First-principles data

transition-state theory on optB88-vdW//r²SCAN+rVV10 (no better than guessing on published processes) run on bare Cu(111) versus amorphous SiO2 with 4.1 OH per nm², initial uptake of AlCl3 after the inhibitor (dimethylamino)trimethylsilane (100 Pa; a full layer wherever it stays), precursor at 10 Pa (remark: r2SCAN+rVV10 missed its lab check on sticking probabilities; first steps on ideal surfaces, not a film's selectivity; one patch of a glass that a learned potential made; the limits are for a further step that takes 1 s or no time; the reference surface relaxed to a lower form; the slab has a lower form; this approach missed its lab check on selectivity; uptake on Cu(111) may be too high; uptake on SiO2 may be too high) finished: lower limit of log10 of the uptake rate on Cu(111) over that on SiO2 (150 °C) = 4.5, lower limit of log10 of the uptake rate on Cu(111) over that on SiO2 (250 °C) = 1.6, upper limit of log10 of the uptake rate on Cu(111) over that on SiO2 (150 °C) = 8.3, upper limit of log10 of the uptake rate on Cu(111) over that on SiO2 (250 °C) = 7.7